1. low-density amorphous InGaZnO₄ (4.75 g/cm³), In atom (bonded to 4 O at 2.02 to 2.09 Å), non-defective cell, melt-quench realization 7: LAK on r2SCAN geometries (remark: such values missed their lab check, which had only other elements; a learned potential made the glass) nuclear quadrupole interaction constant C_Q(¹¹⁵In) 358 MHz
2. amorphous SiO₂ with 4.1 Si-CH₃ groups/nm², O atom (in a molecule with no bond to the surface; bonded to C and Si; one of 3 alike) of intact adsorbed SiPh(OMe)3, surface concentration Γ = 0.69 nm⁻²: PBEsol ΔSCF on r2SCAN+rVV10 geometries (remark: not checked against measurements; one small patch, and a learned potential made the glass) core-level O 1s binding-energy shift (relative to O bonded to C and Si in gaseous SiPh(OMe)3) -0.83 eV